Calculated properties

compound	space group	case	functional	defect formation enthalpy ΔHf [eV]
trigonal IrRhNiAl₃	P3m1	neutral v_Rh, 36-atom supercell, elemental reference states	PET-OMat-S (machine-learned potential)	1.65